DFT results

Q: What does r2SCAN give for ZnCaGe (P6$_{3}$/mmc, No. 194)?
A: The lowest optical phonon at the zone centre (negative if imaginary) is 64.90 cm⁻¹.

Task: estimate the HSEsol result for SrCu2Ga3 (P6/mmm).
Answer: density of states within about 0.2 eV of the Fermi level 0.268 states/eV per atom